The point defect Sb_Sn in SrZnSnP₂O₈ [P-1] was studied in r2SCAN with HSE06 band edges (remark: further charges may be stable), where its trap level Et − Ev (−1/+1) equals 2.83 eV and its trap depth Ec − Et (−1/+1) equals 1.69 eV.

Within PBE0, the Sr_Hf–Sr_Hf center in ordered Hf₀.₅Zr₀.₅O₂ [Pc] (alloy in an ordered configuration) is found to have an Eb (positive means attraction) for Sr_Hf[−2] + Sr_Hf[0] -> (Sr_Hf-Sr_Hf)[−2] of 0.28 eV.

The vanadium self-interstitial in tetragonal zircon VBiO₄ was studied in hybrid DFT (HSE06) (remark: further charges may be stable), where its trap level Et − Ev (+1/+2) equals 2.95 eV and its trap depth Ec − Et (+1/+2) equals 0.79 eV.

Within CCSD(T) embedded in RPA+, a neutral O vacancy (on the site with bonds of Zn 1.98, In 2.15, In 2.17, In 2.17 Å) in InGaZnO4 (ordered crystalline, charge 0) (remark: this method missed its lab check) is found to have an E_f relative to half a free O₂ molecule of 4.84 eV.

Within r2SCAN+rVV10 with HSE06 band edges, Y vacancy in RbYS2 [R-3m] (remark: further charges may be stable) is found to have a PL FWHM (300 K, electron capture, initial charge -2) of 0.40 eV.

Within hybrid DFT (HSE06), the (010) surface of La2NiO4 [Cmce] (ending in O over La, from the bulk band edges) is found to have an EA of 0.6 eV.

Within r2SCAN with HSE06 band edges, the point defect Mg_Li in GaLiSi₂O₆ clinopyroxene [C2/c] (remark: The perfect crystal gains by a distortion that a defect or a carrier set off in another calculation, so it is probably unstable at 0 K, and these numbers are for the undistorted form) is found to have a number of unpaired electrons in the +1 charge state of 0.00, a number of unpaired electrons in the 0 charge state of 1 and a number of unpaired electrons in the -1 charge state of 0.00.

Gd₄Sr₃O₉ [R3] was studied in DFT (r2SCAN), where its dNN(Gd–O) equals 2.22 angstrom and its dNN(Sr–O) equals 2.45 angstrom.

The point defect Ag_C in C [Fd-3m] was studied in hybrid DFT (HSE06), where its ZPL energy for hole capture by the -1 charge state equals 2.94 eV, its E_rel (h⁺ capture at q = -1) equals 0.16 eV, its mean energy of the phonons coupled to hole capture by a centre of charge -1 equals 85 meV, its S (Huang–Rhys, lower bound) for h⁺ capture at q = -1 equals 1.9, its classical hole capture barrier (q = -1) equals 12.37 eV and its photoluminescence peak energy for radiative recombination of a valence-band hole with the defect in charge state -1 equals 2.78 eV.

Within hybrid DFT (HSE06), C₁₀H₈O₆Zn(111) surface [C2/c] (terminated by H (out of HC₂) over H (out of H₂C₂), HC (out of ZnHCO₃), H, H, HO, C, ZnO₃ (out of ZnHCO₃), HC₂ (out of H₂C₂), 2 C (out of HC₂) and HO₂, from the bulk band edges) is found to have an ionisation energy of 5.8 eV.

Within hybrid DFT (HSE06), the C_O–Hf_Zr center in monoclinic ZrO₂ is found to have an Eb (positive means attraction) for EF = Ev + Eg/2 of -0.03 eV, an Eb (positive means attraction) for n-type limit, EF = Ec of -0.04 eV and an Eb (positive means attraction) for neutral pair from neutral constituents of -0.03 eV.

Zrᵢ diffusion in AlAs (q=+1, unpaired electrons: 3) was studied in DFT (r2SCAN) (remark: If the spin changes on the way, to 1 unpaired electrons, the barrier in r2SCAN could be as low as 1.82 eV), where its migration barrier for 3D percolation equals 2.31 eV.

Within r2SCAN+rVV10, Tl₂Te₃(100) surface [C2/c] (terminated by Te over Tl, from the bulk band edges) is found to have an EA of 4.2 eV.

Within r2SCAN with HSE06 band edges, the point defect Hᵢ in NiBaO₂ [Cmcm] (remark: further charges may be stable) is found to have a number of unpaired electrons in the +1 charge state of 0.00, a number of unpaired electrons in the 0 charge state of 1 and a number of unpaired electrons in the -1 charge state of 2.

The Al_Ga–Gaᵢ center in GaN was studied in hybrid DFT (HSE06) (remark: the host may rearrange around Al_Ga–Ga_i(+1)), where its μ_spin(q = +1) equals 0 μ_B.

Na₃GeTe₃(011) surface [P2₁/c] (terminated by Na over Na) was studied in r2SCAN+rVV10, where its calculated forbidden gap width at the crystal surface equals 1.62 eV.

Within r2SCAN+rVV10, MgTe [R-3m] is found to have an ionization potential of the 2D sheet of 6.28 eV, an electron affinity of an isolated layer of 2.84 eV, a layer thickness z_max − z_min from atomic coordinates of 3.67 angstrom, a monolayer strain on release from the crystal of 0.0 %, a bulk interlayer spacing of 7.89 angstrom and a min. interlayer contact length of 4.22 angstrom.

ordered AgBSe₁.₅S₀.₅(210) surface [C2] (terminated by Se over AgB₂Se, from the bulk band edges) was studied in hybrid DFT (HSE06), where its EA equals 3.4 eV.

MnCa₂O₄(110) surface [I4/mmm] (terminated by half a plane of O over Ca₂MnO₂) was studied in r2SCAN+U, where its local moment on the manganese atoms nearest the surface equals 2.39 μ_B.

Within hybrid DFT (HSE06), N-vacancy-assisted migration of N-site S in BN [F-43m] (zinc-blende, q=+2) is found to have a migration barrier for 3D percolation of 7.32 eV and an energy at the top of the highest solute-atom jump of 5.52 eV.

ordered Hg₀.₂₅Zn₀.₇₅Se(110) surface [Pmn2₁] (terminated by HgSe over ZnSe) was studied in r2SCAN+rVV10, where its E_surf equals 0.4 J/m².

Within r2SCAN+rVV10, the (010) surface of Sr2ScGaTe5 [Cmc21] (ending in half a plane of Te over Te, from the bulk band edges) is found to have an EA of 4.6 eV.

A random solid solution of YVₓCr₁₋ₓO₃ (x = 0.5) [Pnma] was studied in hybrid DFT (HSE06), where its calculated VBM–CBM gap equals 2.9 eV.

AlCaSiH(10-10) surface [P3m1] (terminated by AlH over Si, from the bulk band edges) was studied in DFT (r2SCAN), where its EA equals 4.8 eV.